Computed values

With r2SCAN+U, we obtain for TlCaVF6 (Imma) an electron effective mass for density of states calculations of 15 m0, an effective DOS N$_{c}$ (T = 300 K) of 1.4e+21 cm⁻³, an E(next same-spin CB) − E(lowest CB) of 0.00 eV, a ΔE from CBM to opposite-spin CBM of 1.20 eV, a hole effective mass of 7.2 m0 and a density of states effective mass of holes of 5.9 m0.

With r2SCAN+U+rVV10, we obtain for C$_{2}$Fe$_{2}$O$_{7}$ (C2/c) an electron effective mass for density of states calculations of 22 m0, an effective DOS N$_{c}$ (T = 300 K) of 2.6e+21 cm⁻³, an E(next same-spin CB) − E(lowest CB) of 0.00 eV, a hole effective mass of 6.6 m0, a density of states effective mass of holes of 13 m0 and an effective valence band density of states (300 K) of 1.2e+21 cm⁻³.